Computed values

transition-state theory on HSE06-D3(BJ)//r2SCAN+rVV10 predicts that the reaction O-AlCl2* + OH → O-AlCl(OH)* + Cl (ligand's substitution by a radical; following O-H* + AlCl3 → O-AlCl2* + HCl; the grafted Al is bonded to one O and one OH of the surface) on α-cristobalite SiO2(101) with a single-silanol surface concentration of 4.9 × 10¹⁴ cm⁻² (1.63 nm² surface cell) (remark: not checked against measurements; an electron probably moves on adsorption; the products lie above the transition state; the surface has already gained unpaired spins) has a log10(k/s⁻¹) from the adsorbed state at 100 °C of 8.8, a log10(k/s⁻¹) from the adsorbed state at 200 °C of 9.6, a log10(k/s⁻¹) from the adsorbed state at 300 °C of 10.1 and a log10(k/s⁻¹) from the adsorbed state at 400 °C of 10.4.

transition-state theory on r2SCAN+rVV10 predicts that the etch step (*Si)2GeF2 → the surface without it + GeF2(g) (GeF2 leaving; once the site has reacted with 1 F2) on Si0.5Ge0.5(100)-(2×1), with one F on each dimer atom (Ge site, starting bonds (Å): F 1.72, F 1.77, Si 2.39, Si 2.40, cell 1.22 nm²) (remark: this method missed its lab check on barriers; one random arrangement of the alloy; the products lie above the transition state) has a log10[k(25 °C)/s⁻¹] for crossing the barrier of -19.8, a log10[k(250 °C)/s⁻¹] for crossing the barrier of -5.4 and a log10[k(600 °C)/s⁻¹] for crossing the barrier of 2.3.

transition-state theory on r2SCAN+rVV10 gives the reaction Si2H5* → SiH2* + SiH3* (decomposition of an adsorbed fragment; the group's SiH3 moves to a surface Si atom that is three or more bonds from its site, and its Si atom bonds to a surface Si atom that is two bonds from its site) at the two atoms of one dimer (Si-Si2H5 and Si-H) on Si(001)-(2×1) with no spectator adsorbates around the reaction site (surface cell area 2.36 nm²) (remark: this method missed its lab check on barriers; a state with two lone dangling bonds may have a lower, spin-polarized form; other bonds change too) a lg(k/s⁻¹) at 400 °C of 1.5, a lg(k/s⁻¹) at 600 °C of 4.0, a lg(k/s⁻¹) at 800 °C of 5.6 and a lg(k/s⁻¹) at 1000 °C of 6.7.